With DFT (r2SCAN), we obtain for an isolated Rh impurity in Ti5Al2C3 in R-3m, #166 an enthalpy of solution of Rh of -0.31 eV, a Rh dissolution enthalpy under solute-saturated conditions of 1.55 eV and a Rh solute misfit volume ΔV of -3.3 Å3.